amorphous InGaZnO4 of low density (5.53 g/cm³), In atom (bonded to 4 O and 1 H; to 5 O without the defect; 1.92 Å from the defect) at an O vacancy holding one H (charge -1; as H on metal; the missing O was bonded to 3 In and 1 Ga; nearest metals Zn at 1.4 Å, In at 1.8 Å, In at 2.3 Å, Ga at 3.0 Å and Ga at 3.5 Å) by LAK on r2SCAN geometries (remark: such values missed their lab check, which had only other elements; a learned potential made the glass; metals trap two of the electrons, and in HSE06 such forms are almost never as stable as charge +1; includes a lasting rearrangement of the glass; the sign means little, as η is near 1) → quadrupole coupling constant C_Q of ¹¹⁵In 233 MHz